Simulation summary

Compound, Space group, Theory, Result, measured
Ni2NbAl, Fm-3m, DFT-r2SCAN, lattice constant a 5.953 Å, a = 5.974 Å (Cu2MnAl type)
α-ThSi2-type lanthanum disilicide, -, HSE06+D3, energy of formation -0.81 eV per atom, formation enthalpy -44.4 kcal/mol (298 K)